{"compound": "layered hexagonal (held flat) AlN with Be on 8.33% of the cation sites and O on 8.33% of the anion sites", "system": "stress-free, one quasi-random Al44Be4N44O4 cell", "method": "r2SCAN+rVV10", "ECN(O)": 4.0, "mean bond length around O [Å]": 1.927}
{"compound": "tetragonal (P42/nmc) HfO2 co-doped with 6.25 at.% Al and 6.25 at.% Ta (cation basis)", "system": "on a (001) polar-phase template at +2% epitaxial strain, in its own energetically favored orientation, one Hf28Al2Ta2O64 quasirandom configuration", "method": "r2SCAN+rVV10", "remark": "the tetragonal cell is distorted, and is tetragonal only on average", "ECN(O)": 2.9, "mean bond length around O [Å]": 2.080}
{"compound": "Hf0.5Zr0.5O2 (polar orthorhombic Pca2₁) doped with La on 6.25% of the cation sublattice and charge-balanced by vacancies on 1.56% of O sites", "system": "(001)-oriented film at 0% biaxial strain, single Hf15Zr15La2O63 special quasirandom structure", "method": "r2SCAN+rVV10", "ECN(O)": 3.3, "mean bond length around O [Å]": 2.141}
{"compound": "cerium-doped Hf0.5Zr0.5O2 in the polar Pca2_1 phase, Ce on 6.25% of cation sites", "system": "on a (001) polar-phase template at -2% epitaxial strain, in its own energetically favored orientation, one Hf15Zr15Ce2O64 quasirandom configuration", "method": "r2SCAN+rVV10", "ECN(O)": 3.4, "mean bond length around O [Å]": 2.143}
{"compound": "ZnO (wurtzite), Na content 25% and Ga content 25% of cation sites", "system": "fully relaxed, single Zn24Na12Ga12O48 SQS", "method": "r2SCAN+rVV10", "ECN(O)": 3.3, "mean bond length around O [Å]": 1.945}
{"compound": "Ba-doped, O-deficient tetragonal Hf0.5Zr0.5O2 (P42/nmc) with Ba on 3.12% of cation sites and compensating vacancies on 1.56% of O sites", "system": "on a (001) polar-phase template at -1% epitaxial strain, in its own energetically favored orientation, one Zr16Hf15BaO63 quasirandom configuration", "method": "r2SCAN+rVV10", "remark": "the tetragonal cell is distorted, and is tetragonal only on average", "ECN(O)": 3.3, "mean bond length around O [Å]": 2.142}
{"compound": "Y-doped wurtzite Zn0.67Mg0.33O with Y on 4.17% of cation sites and charge-compensating vacancies on 2.08% of cation sites", "system": "fully relaxed, single Zn29Mg16Y2O48 SQS", "method": "r2SCAN+rVV10", "ECN(O)": 3.9, "mean bond length around O [Å]": 1.976}
{"compound": "antipolar orthorhombic Pbca Hf0.5Zr0.5O2 with a germanium cation fraction of 6.25%", "system": "on a (001) polar-phase template at +2% epitaxial strain, in its own energetically favored orientation, one Hf15Zr15Ge2O64 quasirandom configuration", "method": "r2SCAN+rVV10", "ECN(O)": 3.3, "mean bond length around O [Å]": 2.133}
{"compound": "Al-doped polar orthorhombic (Pca2_1) Hf0.5Zr0.5O2 with Al on 6.25% of cation sites, compensating vacancies on 1.56% and uncompensated vacancies on 1.56% of the O sites", "system": "fully relaxed, single Hf15Zr15Al2O62 SQS", "method": "r2SCAN+rVV10", "ECN(O)": 3.3, "mean bond length around O [Å]": 2.113}
{"compound": "Be-doped, O-deficient tetragonal Hf0.5Zr0.5O2 (P42/nmc) with Be on 3.12% of cation sites and compensating vacancies on 1.56% of O sites", "system": "on a (111) polar-phase template at -2% epitaxial strain, in its own energetically favored orientation, one Zr16Hf15BeO63 quasirandom configuration", "method": "r2SCAN+rVV10", "remark": "the tetragonal cell is distorted, and is tetragonal only on average", "ECN(O)": 3.2, "mean bond length around O [Å]": 2.107}
{"compound": "tetragonal (P42/nmc) ZrO2 co-doped with 3.12 at.% Y and 3.12 at.% Nb (cation basis)", "system": "fully relaxed, single Zr30YNbO64 SQS", "method": "r2SCAN+rVV10", "ECN(O)": 3.3, "mean bond length around O [Å]": 2.149}
{"compound": "dual cation-doped m-ZrO2 (P21/c) with La on 6.25% and Ge on 3.12% of cation sites and charge-compensating vacancies on 1.56% of O sites", "system": "fully relaxed, single Zr29La2GeO63 SQS", "method": "r2SCAN+rVV10", "ECN(O)": 3.2, "mean bond length around O [Å]": 2.131}
{"compound": "Pca2_1 ZrO2:(La,Y) with 6.25% La and 6.25% Y on the cation sublattice and 3.12% charge-compensating V_O on the O sublattice", "system": "fully relaxed, single Zr28La2Y2O62 SQS", "method": "r2SCAN+rVV10", "remark": "the polar phase is strongly distorted", "ECN(O)": 3.3, "mean bond length around O [Å]": 2.154}
{"compound": "dual cation-doped m-ZrO2 (P21/c) with Y on 3.12% and Ga on 3.12% of cation sites and charge-compensating vacancies on 1.56% of O sites", "system": "fully relaxed, single Zr30YGaO63 SQS", "method": "r2SCAN+rVV10", "ECN(O)": 3.4, "mean bond length around O [Å]": 2.136}
{"compound": "Pca2_1 ZrO2:(Gd,Ga) with 3.12% Gd and 3.12% Ga on the cation sublattice and 1.56% charge-compensating V_O on the O sublattice", "system": "fully relaxed, single Zr30GdGaO63 SQS", "method": "r2SCAN+rVV10", "ECN(O)": 3.3, "mean bond length around O [Å]": 2.139}
{"compound": "tetragonal P42/nmc Hf0.5Zr0.5O2 with Ti substituting 6.25% of the cations", "system": "on a (111) polar-phase template at -3% epitaxial strain, in its own energetically favored orientation, one Hf15Zr15Ti2O64 quasirandom configuration", "method": "r2SCAN+rVV10", "remark": "the tetragonal cell is distorted, and is tetragonal only on average", "ECN(O)": 3.2, "mean bond length around O [Å]": 2.117}
{"compound": "Mg-Nb co-doped m-ZrO2 (P21/c), 3.12 cat% Mg and 6.25 cat% Nb", "system": "fully relaxed, single Zr29Nb2MgO64 SQS", "method": "r2SCAN+rVV10", "ECN(O)": 3.4, "mean bond length around O [Å]": 2.133}
{"compound": "Hf0.5Zr0.5O2 (polar orthorhombic Pca2₁) doped with Ca on 6.25% of the cation sublattice and charge-balanced by vacancies on 3.12% of O sites", "system": "(111)-oriented film at -2% biaxial strain, single Hf15Zr15Ca2O62 special quasirandom structure", "method": "r2SCAN+rVV10", "ECN(O)": 3.4, "mean bond length around O [Å]": 2.122}
{"compound": "antipolar orthorhombic (Pbca) Hf0.5Zr0.5O2 with Er on 12.5% of the cation sites and compensating vacancies on 3.12% of the O sites", "system": "stress-free, one quasi-random Hf14Zr14Er4O62 cell", "method": "r2SCAN+rVV10", "ECN(O)": 3.4, "mean bond length around O [Å]": 2.144}
{"compound": "Y-W co-doped m-ZrO2 (P21/c), 12.5 cat% Y and 6.25 cat% W", "system": "fully relaxed, single Zr26Y4W2O64 SQS", "method": "r2SCAN+rVV10", "ECN(O)": 3.3, "mean bond length around O [Å]": 2.134}
{"compound": "Sc-doped, O-deficient tetragonal Hf0.5Zr0.5O2 (P42/nmc) with Sc on 6.25% of cation sites and compensating vacancies on 1.56% of O sites", "system": "on a (001) polar-phase template at 0% epitaxial strain, in its own energetically favored orientation, one Hf15Zr15Sc2O63 quasirandom configuration", "method": "r2SCAN+rVV10", "ECN(O)": 3.3, "mean bond length around O [Å]": 2.140}
{"compound": "tetragonal P42/nmc Hf0.25Zr0.75O2 with Ce substituting 6.25% of the cations", "system": "fully relaxed, single Zr23Hf7Ce2O64 SQS", "method": "r2SCAN+rVV10", "ECN(O)": 3.4, "mean bond length around O [Å]": 2.162}
{"compound": "vacancy-compensated Al-doped Hf0.5Zr0.5O2 (monoclinic, P21/c) with 6.25% Al on cation sites and 1.56% vacancies on O sites", "system": "on a (111) polar-phase template at -2% epitaxial strain, in its own energetically favored orientation, one Hf15Zr15Al2O63 quasirandom configuration", "method": "r2SCAN+rVV10", "remark": "the monoclinic phase is strongly distorted", "ECN(O)": 3.1, "mean bond length around O [Å]": 2.097}
{"compound": "tetragonal (P42/nmc) HfO2 co-doped with 3.12 at.% Sc and 3.12 at.% Ta (cation basis)", "system": "fully relaxed, single Hf30ScTaO64 SQS", "method": "r2SCAN+rVV10", "ECN(O)": 3.2, "mean bond length around O [Å]": 2.130}